Calculated properties

compound  case  functional  remark  result
CH3CH(CH2)NC(CH3)NC(CH2)CH3/Cu(111)  -  rev-vdW-DF2  this method missed its lab check  formation energy (against CH4(g), NH3(g) and H2(g)) 7.82 eV
(CH3)3CN on tetragonal WSi2(112) with Si termination  -  RPBE//rev-vdW-DF2  the same calculation in rev-vdW-DF2 missed its lab check  formation energy (against CH4(g), NH3(g) and H2(g)) 3.66 eV
Ti(HI)NI2 on the mixed nitrogen/titanium-terminated TiN (100) surface  -  RPBE//rev-vdW-DF2  the same calculation in rev-vdW-DF2 missed its lab check; a bond is so stretched that an adsorbate may be little more than its pieces  formation energy (against Ti(s), HI(g), NH3(g) and H2(g)) -3.21 eV
Ni(CH3C(O)CHC(CH2)O)(acac) adsorbed on Si-terminated NiSi2(111)  acac: acetylacetonate  optB88-vdW//rev-vdW-DF2  the same calculation in rev-vdW-DF2 missed its lab check; some starts fell apart, so it may be short-lived  formation energy (against Ni(s), CH4(g), H2O(g) and H2(g)) 8.05 eV
CHCHC(CC)CHCHCC/Ru(0001)  -  r2SCAN+rVV10//rev-vdW-DF2  the same calculation in rev-vdW-DF2 missed its lab check  formation energy (against CH4(g) and H2(g)) 10.61 eV
Cl on O's site in amorphous In-Ga-Zn oxide (In:Ga:Zn = 5:1:3)  at an O site originally bonded to Ga at 1.88 Å, In at 2.16 Å, In at 2.18 Å, In at 2.23 Å, Fermi level at the conduction band minimum, against ½Cl2 and ½O2  HSE06 hybrid DFT  a learned potential made the glass; not checked against measurements; one site in one model  formation energy (charge +1) 2.67 eV; formation energy (charge -1) 4.53 eV
water molecule taken up intact or as two OH groups by a loosely packed amorphous InGaZnO4 network of density 5.24 g/cm³  at a site beside a void where it rests at charge 0 as two hydroxyls, with O bonded to Ga at 1.97 Å, Zn at 2.06 Å, In at 2.42 Å, and O bonded to Ga at 1.96 Å, Ga at 1.98 Å, Fermi level at the conduction band minimum, against water vapour  HISS  a learned potential made the glass; not checked against measurements, and a related check on crystals missed; without dispersion; one site in one model  formation energy (charge 0) -1.35 eV
Ni(CO)2 on the mixed aluminum/nickel-terminated NiAl (110) surface  -  rev-vdW-DF2  this method missed its lab check  formation energy (against Ni(s), CH4(g), H2O(g) and H2(g)) 3.05 eV
CCHCHCHC adsorbed on Al-terminated Al3Ta(110)  -  RPBE//rev-vdW-DF2  the same calculation in rev-vdW-DF2 missed its lab check  formation energy (against CH4(g) and H2(g)) 7.96 eV
OH adsorbed on Al-terminated γ-TiAl(110)  -  RPBE//rev-vdW-DF2  the same calculation in rev-vdW-DF2 missed its lab check  formation energy (against H2O(g) and H2(g)) -0.87 eV
atomic Si on SiCl-precovered Mo(110) (7.1 SiCl/nm²)  1.12 nm² cell  rev-vdW-DF2  this method missed its lab check on clean surfaces  formation energy (against SiH4(g) and H2(g)) 0.05 eV; change in adsorption energy from the clean surface (positive if weaker) 1.20 eV
cyclic adsorbate cyclo[CH(O)CH2CH2CHCHCH2CH2CH] on an Ir(111) slab  -  rev-vdW-DF2  this method missed its lab check; some starts fell apart, so it may be short-lived  formation energy (against H2O(g), CH4(g) and H2(g)) 6.78 eV
SiIOC(CH3)(CHC(CH3)(O)) adsorbed on Si-terminated MnP-type RhSi(011) (axes b < a < c)  -  rev-vdW-DF2  this method missed its lab check  formation energy (against CH4(g), H2O(g), SiH4(g), HI(g) and H2(g)) 1.01 eV
CH2CHCH/Co(0001)  -  rev-vdW-DF2  this method missed its lab check  formation energy (against CH4(g) and H2(g)) 2.43 eV
interstitial H in amorphous In-Zn-O with an In/Zn atomic ratio of 1/1  mean over 9 sites with 2 In + 1 Zn around the hydroxyl's O, Fermi level at the conduction band minimum, against ½H2  HSE06 hybrid DFT  a learned potential made the glass; not checked against measurements  formation energy (charge +1) -1.01 eV
interstitial O in amorphous In-Ga-Zn oxide (In:Ga:Zn = 2:3:1)  at a site where it rests at charge 0 as a peroxide ion, with O bonded to In at 2.13 Å, In at 2.19 Å, and O bonded to Ga at 2.00 Å, Zn at 2.01 Å, Fermi level at the conduction band minimum, against ½O2  r2SCAN meta-GGA  a learned potential made the glass; not checked against measurements, and a related check on crystals missed; a single hole may be bound too weakly; one site in one model  formation energy (charge -1) 0.63 eV
CCHCHCCHCHCH2CO/Rh(211)  -  RPBE//rev-vdW-DF2  the same calculation in rev-vdW-DF2 missed its lab check  formation energy (against CH4(g), H2O(g) and H2(g)) 10.57 eV
CH3NHCH2 adsorbed on the Si-terminated CoSi2(111) surface  -  optB88-vdW//rev-vdW-DF2  the same calculation in rev-vdW-DF2 missed its lab check  formation energy (against CH4(g), NH3(g) and H2(g)) 1.44 eV
cyclo[CCHCHCHCH] adsorbed on Ni-terminated δ-Ni2Si(100) (axes b < a < c)  -  r2SCAN+rVV10//rev-vdW-DF2  the same calculation in rev-vdW-DF2 missed its lab check  formation energy (against CH4(g) and H2(g)) 5.96 eV
F on O's site in amorphous In-Ga-Zn oxide (In:Ga:Zn = 1:3:6)  at an O site originally bonded to Ga at 1.87 Å, Ga at 1.92 Å, Zn at 2.02 Å, In at 2.42 Å, Fermi level at the conduction band minimum, against ½F2 and ½O2  HISS  a learned potential made the glass; not checked against measurements; one site in one model; may include the glass's own relaxation  formation energy (charge +1) 0.07 eV
N on O's site in amorphous In-Ga oxide (In:Ga = 1:1)  at an O site originally bonded to Ga at 1.89 Å, Ga at 1.92 Å, In at 2.16 Å, Ga at 2.20 Å, Fermi level at the conduction band minimum, against ½N2 and ½O2  HSE06 hybrid DFT  a learned potential made the glass; not checked against measurements, and a related check on crystals missed; one site in one model; includes a lasting rearrangement of the glass  formation energy (charge +1) 5.73 eV
W(110) with adsorbed Si(CH3)2(N(CH3)2)  -  optB88-vdW//rev-vdW-DF2  the same calculation in rev-vdW-DF2 missed its lab check  formation energy (against CH4(g), NH3(g), SiH4(g) and H2(g)) -0.19 eV
SiH2N(CH3)2 adsorbed on Si-terminated tetragonal MoSi2(112)  -  optB88-vdW//rev-vdW-DF2  the same calculation in rev-vdW-DF2 missed its lab check  formation energy (against CH4(g), NH3(g), SiH4(g) and H2(g)) -0.09 eV
a-Al2O3/a-InGaZnO4 interface with a nearby oxygen vacancy  1.4 Å into the amorphous Al2O3 from interface 2, at a site bonded to 3 Al, Fermi level at the VBM of amorphous InGaZnO4, against O2 molecules  HISS  one site in one model; not checked against measurements  formation energy (charge +1) 3.82 eV; formation energy (charge 0) 7.12 eV